At the r2SCAN+D3(BJ) level, Te substituting for Se (Te_{Se}) (site 2 of 3) in a sheet of Mo2SSe3 (1 out of 18) (remark: doubtful) shows a valence band maximum below the vacuum level of 5.86 eV. According to DFT-HSE06, the (11-20) surface of AgTlO2 in R-3m (5.1 Å film) (remark: doubtful: this k-mesh is coarse for a metal) has a valence band maximum below the vacuum level of 5.96 eV. According to DFT-r2SCAN, a (11-20) slab of lanthanum scandium oxide in P-6m2 (8.9 Å thick film) has a valence band maximum below the vacuum level of 4.85 eV. According to DFT-r2SCAN, a (10-10) slab of Cd6SSe5 in P31m (6.4 Å thick film) has a valence band maximum below the vacuum level of 6.13 eV. At the DFT-PBEsol level, a sheet of Ga2TeS shows a valence band maximum below the vacuum level of 5.51 eV. According to MGGAC, a sheet of HfS2 in R-3m (3 layers) has a valence band maximum below the vacuum level of 7.11 eV. At the HISS+SOC level, a (110) slab of OSY in Cmce (7.7 Å thick film) shows a valence band maximum below the vacuum level of 5.43 eV. At the DFT-HSE06 level, a (100) slab of Cd4MnS4Se in I-4 (4.6 Å thick film) shows a valence band maximum below the vacuum level of 6.50 eV. At the DFT-HSE06 level, a (110) slab of beryllium dihydride in I-42d (13.9 Å thick film) shows a valence band maximum below the vacuum level of 8.46 eV. According to DFT-HSE06, a (100) slab of AsBiCa2Cd in Cmc21 (8.9 Å thick film) has a valence band maximum below the vacuum level of 3.88 eV. At the DFT-PBEsol level, a (11-20) slab of Cu2Se2Sr in P-3m1 (8.2 Å thick film) shows a valence band maximum below the vacuum level of 3.74 eV. According to PBEsol+D3, a (100) film of HgZnS2 (about 10 Å thick (on the ordered crystal's own axes)) has a valence band maximum below the vacuum level of 5.83 eV.